Simulation summary

With PBE, we obtain for InGaBi2 [P3m1, trigonal] (in the unit cell of InGaSb2) a mean distance to the nearest neighbour of 2.748 Å and a mean distance from the Bi site to its 4 nearest neighbours of 2.787 Å. With PBE+D3(BJ), we obtain for Ta2W2S5Se3 [Cm] (+4.5% biaxial strain in the (100) plane, other dimensions held) a mean distance to the nearest neighbour of 2.484 Å, a shortest distance from Ta to its first shell of neighbours of 2.479 Å and a longest distance from Ta to its first shell of neighbours of 2.644 Å. With PBEsol, we obtain for RbNbO3 [Pm-3m] (on the lattice of KNbO3) a mean distance to the nearest neighbour of 2.158 Å and a mean distance from the Rb site to its 12 nearest neighbours of 2.819 Å. With PBEsol, we obtain for BaCaTi2O6 [Fm-3m, cubic] (in the unit cell of BaSrTi2O6) a mean distance to the nearest neighbour of 2.134 Å and a mean distance from the Ca site to its 12 nearest neighbours of 2.788 Å. With PBE+D3(BJ), we obtain for SnO [Pmn2_1, orthorhombic] (+1% biaxial strain parallel to (010), zero out-of-plane strain) a mean distance to the nearest neighbour of 2.150 Å, a shortest distance from O to its first shell of neighbours of 2.150 Å and a longest distance from O to its first shell of neighbours of 2.172 Å. With PBE, we obtain for an ultrathin sheet of TaS2 a mean distance to the nearest neighbour of 2.482 Å, a height between the outermost atoms of 3.068 Å, a lattice constant a of 3.380 Å and a mean distance from the Ta site to its 6 nearest neighbours of 2.482 Å. Calculations on fluorite-type NiSi2 ([001]–[110] shear strain: +2.25%) with PBE yield a mean distance to the nearest neighbour of 2.344 Å, a shortest distance from Si to its first shell of neighbours of 2.344 Å and a longest distance from Si to its first shell of neighbours of 2.370 Å. With PBE, we obtain for an ultrathin sheet of SnBiInTe4 a mean distance to the nearest neighbour of 3.069 Å, a height between the outermost atoms of 10.99 Å, a lattice constant a of 4.412 Å and a mean distance from the In site to its 6 nearest neighbours of 3.080 Å. Calculations on Ba3AlAs3 [Cmce, orthorhombic] ([010]–[001] shear strain: +0.75%) with PBE yield a mean distance to the nearest neighbour of 2.882 Å, a shortest distance from As to its first shell of neighbours of 2.534 Å and a longest distance from As to its first shell of neighbours of 2.548 Å. Calculations on Sm2O3 [P-3m1] (on the lattice of Nd2O3) with PBEsol yield a mean distance to the nearest neighbour of 2.338 Å and a mean distance from the Sm site to its 7 nearest neighbours of 2.429 Å. Calculations on Mg2Cd2S3Se [Cmmm] (+2% biaxial strain in the (010) plane, other dimensions held) with PBE yield a mean distance to the nearest neighbour of 2.720 Å, a shortest distance from Cd to its first shell of neighbours of 2.696 Å and a longest distance from Cd to its first shell of neighbours of 2.776 Å. Calculations on Y2Pb2O7 [Fd-3m, cubic] (in the unit cell of Sb2Pb2O7) with r2SCAN yield a mean distance to the nearest neighbour of 2.280 Å and a mean distance from the Y site to its 6 nearest neighbours of 2.264 Å.